Computed values

| Formula | System | Functional | Remark | Result |
|---|---|---|---|---|
| amorphous In-Zn mixed oxide with a molar In-to-Zn ratio of 1:1 | O atom (bonded to 1 In and 3 Zn; 3.53 Å from the defect) at an O vacancy (charge +2; the missing O was bonded to 2 In and 2 Zn; nearest metals Zn at 2.1 Å, Zn at 2.2 Å, In at 2.3 Å, In at 2.8 Å and In at 3.3 Å) | HSE06 on r2SCAN geometries | such values missed their lab check; a learned potential made the glass | oxygen-17 quadrupolar coupling C_Q -1.27 MHz |
| (101̄0) face of AlN whose topmost Al atoms each carry one NH₂ and whose topmost N atoms each carry one H | band of the bend of NH bonded to three Al (the highest in wavenumber of 3 such; one mode per cell) at the reacting site after the step N-H* + N-Hf(NH2)3* → (N)2Hf(NH2)2* + NH3 (earlier: HfCl4 binds at N-H and loses Cl as HCl, then NH3 replaces the grafted group's Cl with NH2, releasing HCl (three times)), 0.9 nm² supercell | r2SCAN+rVV10 | the product may have lower forms | harmonic frequency 1060 cm^-1; harmonic freq. (deuterated, H → D) 813 cm^-1 |